- cobalt hafnium silicide Co4Hf4Si7 (space group I4/mmm), (001) plane strained biaxially by -3%: r2SCAN volume 13.0 Å^3/atom